DD-PBE0 on HSE06 geometries predicts that a nearest-neighbor Ge_{Al}–Ge_{Al} pair in wurtzite AlN (space group P63mc) (charge -1, spin 1/2, about Cs symmetry, nucleus: Al with 4 N at 1.87 to 1.89 Å, 3.24 Å from the atom with the most spin, mean of 2 alike) (remark: this charge is never the stable one; the isotropic part lacks core polarization) has an isotropic hyperfine parameter a for ²⁷Al of 10.3 MHz and a ²⁷Al anisotropic hyperfine constant b (A∥ = a + 2b) of 1.59 MHz.